wolframite-type GaTaO4 / LAK / CBM effective mass: 0.95 m_e
Pd2Si (palladium silicide) [Pnnm] / GGA-PBEsol / cell length a: 4.229 Å / unit-cell parameter b: 7.327 Å / lattice parameter c: 2.805 Å / D_calc: 9.208 g/cm³ / avg. NN distance rNN: 2.435 Å; vs observed: Pd2Si (P-62m): density 9.6 g/cm³